{"formula": "LuCu2O4", "sg": "I41/a", "case": "(211)-oriented surface, terminated by O over LuO2 and, on the other side, terminated by Cu over O", "xc": "DFT-r2SCAN", "average surface energy of the two slab faces [J m⁻²]": 1.39, "directionally averaged mean tensile surface stress f [N/m]": 2.6}
{"formula": "Cu4SiP8", "sg": "I41/a", "case": "v_P, 16f site at (0.15, 0.48, 0.1), most favorable growth conditions for the defect", "xc": "r2SCAN with HSE06 band edges", "remark": "further charges may be stable", "energy of defect formation with the Fermi level at the gap centre [eV]": 1.88}
{"formula": "Ca2ZnO3", "sg": "Cmc21", "case": "Zn_i", "xc": "r2SCAN with HSE06 band edges", "remark": "further charges may be stable", "no. of unpaired electrons for defect charge +2": 0.00, "no. of unpaired electrons for defect charge +1": 1, "no. of unpaired electrons for defect charge 0": 0.00}
{"formula": "AlV4S8", "sg": "F-43m", "case": "(111) surface, ending in V over 3 S and, on the other side, ending in Al over S", "xc": "DFT-r2SCAN", "average surface energy of the two slab faces [J m⁻²]": 0.72, "directionally averaged mean tensile surface stress f [N/m]": -0.6}